DFT results

We ran HSE06 hybrid DFT on AlSe in P63/mmc and found that its calculated least direct gap is 2.96 eV and its calculated band gap with spin-orbit coupling is 1.79 eV.

We ran r2SCAN meta-GGA on Sc4BSe3 in No. 65 and found that its bulk modulus is 91 GPa.

When the (11-20) surface of PbMgO3 in R3c is calculated with r2SCAN meta-GGA, the semilocal electron affinity is 6.10 eV and the semilocal ionisation energy is 7.44 eV.

We ran r2SCAN meta-GGA on FeCoAl in No. 156 and found that its largest atomic moment is 2.81 μB, its magnetisation is 1.11 T, its size of the spin polarisation at Fermi level is 38 % and its lead of parallel spins over the best other order is 11 meV per magnetic atom.

When SrInSnH(0001) in No. 156 is calculated with r²SCAN+rVV10 (remark: may be polar), the surface energy is 0.8 J/m².

When Hg2Nb2O7 in No. 227 is calculated with HSE06 hybrid DFT, the volume is 13 Å³ per atom.

When YPt5(21-30) in No. 191 is calculated with r2SCAN meta-GGA, the work function is 4.4 eV.

When LiInO2 in R-3m is calculated with r2SCAN meta-GGA, the formation energy is -1.9 eV per atom.

We ran HSE06 hybrid DFT on Ba2PtO3 in Immm and found that its calculated least direct gap is 1.93 eV and its calculated band gap with spin-orbit coupling is 1.71 eV.

We ran the study of a defect (r²SCAN, against HSE06's band edges) on a Zn-for-In substitution in In4AsP3 in No. 38 and found that its defect's formation energy in mid-gap, under the growth that favours it is 0.37 eV.

We ran HSE06, as a correction to r²SCAN+rVV10 on MgHg2Te3(010) in No. 9 and found that its ionisation energy by HSE06 is 5.57 eV and its electron affinity by HSE06 at the most stable face is 4.38 eV.

When KNaGeO3 in No. 33 is calculated with r2SCAN meta-GGA, the net magnetic moment is 0.0 μB per atom.